Calculated properties

orthorhombic TiPd3Al in Cmcm by r²SCAN -> real part of the dielectric function at 633 nm 0.20, imaginary part of the dielectric constant at a wavelength of 633 nm 20
hexagonal Mg3Pt3In2 in P63/mcm by r²SCAN -> real part of the dielectric function at 633 nm -16, imaginary part of the dielectric constant at a wavelength of 633 nm 12
YAg4Al8 in I4/mmm by r²SCAN -> real part of the dielectric function at 633 nm -4.2, imaginary part of the dielectric constant at a wavelength of 633 nm 35
rhombohedral ScMg2Zn9 in R-3m by r²SCAN -> real part of the dielectric function at 633 nm -1.1, imaginary part of the dielectric constant at a wavelength of 633 nm 35
monoclinic TaRh2Pt4 in C2/m by r²SCAN -> real part of the dielectric function at 633 nm -13, imaginary part of the dielectric constant at a wavelength of 633 nm 32
rhombohedral SrPdCuAl in R3m by r²SCAN -> real part of the dielectric function at 633 nm -7.3, imaginary part of the dielectric constant at a wavelength of 633 nm 4.8
La2PtZn3Ga4 in P-4m2 by r²SCAN -> real part of the dielectric function at 633 nm -5.6, imaginary part of the dielectric constant at a wavelength of 633 nm 22
Ca2La2RhPt2 in C2/m by r²SCAN -> real part of the dielectric function at 633 nm 2.4, imaginary part of the dielectric constant at a wavelength of 633 nm 14
rhombohedral Sc4AgAu2Zn in R-3m by r²SCAN -> real part of the dielectric function at 633 nm -1.0, imaginary part of the dielectric constant at a wavelength of 633 nm 7.6
La4RhPSe2 in P2/m by r²SCAN+rVV10 -> real part of the dielectric function at 633 nm 9.5, imaginary part of the dielectric constant at a wavelength of 633 nm 7.3
VPd4Al in P4/mmm by r²SCAN -> real part of the dielectric function at 633 nm -10, imaginary part of the dielectric constant at a wavelength of 633 nm 19
orthorhombic SrPdCd2 in Cmcm by r²SCAN -> real part of the dielectric function at 633 nm -11, imaginary part of the dielectric constant at a wavelength of 633 nm 12
tetragonal Ni2MnAl in I4/mmm by r²SCAN -> real part of the dielectric function at 633 nm 0.83, imaginary part of the dielectric constant at a wavelength of 633 nm 13
VRu2Ir in P1 by r²SCAN -> real part of the dielectric function at 633 nm 6.0, imaginary part of the dielectric constant at a wavelength of 633 nm 49
orthorhombic Y3RhPt2AlSn2 in Amm2 by r²SCAN -> real part of the dielectric function at 633 nm 9.7, imaginary part of the dielectric constant at a wavelength of 633 nm 18
monoclinic Ta2PtS6 in C2/m by r²SCAN+rVV10 -> real part of the dielectric function at 633 nm 10, imaginary part of the dielectric constant at a wavelength of 633 nm 3.8